DFT results

Task: estimate the r2SCAN result for an added oxygen atom in amorphous Al60Ti40 (in one cell, at the most stable site, with nearby atoms Ti 1.95, Ti 1.99, Ti 2.08, Ti 2.14, Ti 2.20 Å away) (remark: a learned potential made the glass).
Answer: estimated partial volume per O atom 2.9 Å³, change in the cell's magnetic moment on adding O -2.17 μB and greatest distance moved by a host atom (one of the aluminum atoms) 0.42 angstrom